Computed values

the gas-phase dissociative ionization e⁻ + CF3CO → CF3⁺ + CO + 2 e⁻, parent molecule: trifluoroacetyl radical; B2GP-PLYP-D3(BJ)//ωB97X-D3(BJ) (remark: not checked against measurements); thermochemical threshold at 0 K 9.31 eV
dissociative attachment process e + ReBr4 → Br + ReBr3⁻ in the gas phase; CCSD(T)//ωB97X-D3(BJ) (remark: not checked against measurements; a large triples correction); thermochemical threshold at 0 K -0.09 eV
gas-phase dissociative ionization e⁻ + SiCl3(dmp) → SiCl3 + dmp⁺ (rearranged) + 2 e⁻, dmp: 3-dimethylaminopropyl; PBE0-D3(BJ)//ωB97X-D3(BJ) (remark: not checked against measurements); thermochemical threshold at 0 K 8.82 eV
electron-impact dissociative attachment of InOCl gas forming InO and Cl⁻; CCSD(T)//ωB97X-D3(BJ) (remark: not checked against measurements); thermochemical threshold at 0 K -0.22 eV
the gas-phase dissociative electron attachment e⁻ + ScH2(NH2) → ScH(NH2)⁻ + H; ωB97M-V//ωB97X-D3(BJ) (remark: not checked against measurements); thermochemical threshold at 0 K 2.55 eV
gas-phase dissociative electron attachment e⁻ + Sn(allyl)Cl3 → Sn(allyl)Cl2⁻ + Cl; PBE0-D3(BJ)//ωB97X-D3(BJ) (remark: not checked against measurements); thermochemical threshold at 0 K 0.44 eV
dissociative attachment process e + InOI → O + InI⁻ in the gas phase; PBE0-D3(BJ)//ωB97X-D3(BJ) (remark: not checked against measurements); thermochemical threshold at 0 K 1.49 eV
gas-phase dissociative ionization e⁻ + SbMe2(NCO) → SbMe(NCO) + CH3⁺ + 2 e⁻; B2GP-PLYP-D3(BJ)//ωB97X-D3(BJ) (remark: not checked against measurements); thermochemical threshold at 0 K 12.24 eV
the gas-phase dissociative ionization e⁻ + Rh(NO) → Rh⁺ + NO + 2 e⁻; PBE0-D3(BJ)//ωB97X-D3(BJ) (remark: not checked against measurements; an atom's spin-orbit lowering may be too small); thermochemical threshold at 0 K 9.95 eV
gas-phase dissociative electron attachment e⁻ + NiF(dmamp) → NiF⁻ + dmamp, dmamp: 1-dimethylamino-2-methyl-2-propoxo; ωB97M-V//ωB97X-D3(BJ) (remark: not checked against measurements; a ground state's spin is unsure; an electronic state is unsure); thermochemical threshold at 0 K 3.12 eV
gas-phase dissociative electron attachment e⁻ + BMe2(NSi2H6) → BMe(NSi2H6) + CH3⁻; r2SCAN-D4//ωB97X-D3(BJ) (remark: not checked against measurements); thermochemical threshold at 0 K 4.10 eV
PCl2⁺ + SH + 2e⁻ channel in electron ionization of gas-phase PCl2(SH); CCSD(T)//ωB97X-D3(BJ) (remark: not checked against measurements); thermochemical threshold at 0 K 11.20 eV